Simulation summary

compound	symmetry	system	theory	remark	result
Al3Au4Sn	Im-3m, #229	-	r2SCAN meta-GGA	-	E_form -0.03 eV per atom
In5SnBi2SbTe	P1, #1	-	MACE-MPA-0+D3(BJ) (machine-learned potential)	-	E_form 0.00 eV per atom
InGa3N3As	P3m1, #156	-	DFT (PBEsol)	-	cell volume per atom 14.9 Å³ per atom
Li2InRhO4	P2/m	-	N12	-	electron effective mass 1.02 m0
CdZn4S2Te3	R3m, #160	-	DFT (PBEsol)	-	E_form -0.50 eV per atom
Rb5ClI4	Immm, #71	-	DFT-LDA	doubtful: it includes the strain energy of another functional's geometry	E_form -1.81 eV per atom
Ta2NbAsSb2	Amm2, #38	-	DFT (PBEsol)	-	cell volume per atom 19.4 Å³ per atom
Ti6Ga2BC	C2/m, #12	-	DFT-LDA	doubtful: it includes the strain energy of another functional's geometry	E_form -0.58 eV per atom
La2NiIr	Cm, #8	-	DFT (PBEsol)	-	N(E) within ~0.4 eV of EF 1.031 states/eV per atom; highest Γ-point phonon frequency of the simulation cell 269.2 cm⁻¹; formation energy referenced to the R-3m phases of LaIr and LaNi -46.23 meV/atom
Ni3InAl2	P4/mmm, #123	-	DFT (PBEsol)	-	ρλ perpendicular to the c-axis 7.796 10⁻¹⁶ Ω m²; ρλ figure of merit for c-axis transport 14.87 10⁻¹⁶ Ω m²; Poisson's ratio νH in the Hill approximation 0.309; polycrystalline longitudinal sound velocity 5.783 km s⁻¹; shear sound speed (polycrystalline) 3.042 km s⁻¹; elastic Debye temperature θD 433.0 K
TiSi2C3	P3m1, #156	-	PBEsol on HSE06 bands + SOC	-	hole mobility at 300 K averaged over x, y and z 97.07 cm2/V·s; hole drift mobility μp (⊥ c, T = 300 K) 127.0 cm2/V·s; c-axis hole mobility at 300 K 37.24 cm2/V·s
CsRb3O4	C2, #5	-	GAM	-	average high-frequency dielectric constant 2.888; n_avg (long-wavelength limit, mean over directions) 1.699
Ta2W2Mo	I4mm, #107	-	HSE06 hybrid DFT	-	elastic stiffness coefficient c33 442.4 GPa; elastic stiffness coefficient c44 84.47 GPa; Poisson's ratio νH in the Hill approximation 0.333; polycrystalline longitudinal sound velocity 4.926 km s⁻¹; shear sound speed (polycrystalline) 2.463 km s⁻¹; elastic Debye temperature θD 323.2 K
BaSrPt2Ge6	Amm2	-1% uniaxial strain along [001]	DFT (PBEsol)	-	N(E) within ~0.2 eV of EF 0.321 states/eV per atom; energy relative to the unstrained structure 0.663 meV/atom; uniaxial stress (tension positive) -1.065 GPa
Ca3Pb6BiSb2	C2/m, #12	-	PET-OMat-S (machine-learned potential)	without LO-TO splitting	highest-frequency Γ mode without LO–TO splitting 141 cm⁻¹
CuAg3Br4	P-43m, #215	-	r2SCAN+D3(BJ)	-	electron effective mass 0.22 m0
Cs2RbKCl4	P2/m	-	r2SCAN+D3(BJ)	-	highest Γ-point phonon frequency of the simulation cell 150.5 cm⁻¹
La3Y2Si2O12	C2/m, #12	-	r2SCAN meta-GGA	-	cell volume per atom 13.4 Å³ per atom
Mg2In	P-62m, #189	-	r2SCAN meta-GGA	-	E_form -0.12 eV per atom
GaGeBi	R-3m, #166	-	r2SCAN meta-GGA	-	mass per unit volume 6.708 g/cc; mean nearest-neighbour (NN) spacing 2.580 Å; lattice parameter a 4.325 Å; unit cell dimension c 32.20 Å; average of the 4 shortest interatomic distances from the Bi site 2.720 Å
Ta2Co	I4/mcm, #140	-3% biaxial strain in the (001) plane	EAM (force field)	-	lowest zone-centre optic mode frequency (negative when imaginary) 57.03 cm⁻¹
MnRu	P4/mmm, #123	-	DFT-LDA	-	N(E) within ~0.4 eV of EF 1.254 states/eV per atom; highest spin magnetic moment among all atomic sites 1.212 μB
V2In	I4/mmm, #139	-1.5% uniaxial strain along [001]	r2SCAN meta-GGA	-	room-temperature resistivity 16.4 micro-ohm cm
Si3GeO8	Pmmm, #47	-	PET-OMat-S (machine-learned potential)	-	cell volume per atom 8.5 Å³ per atom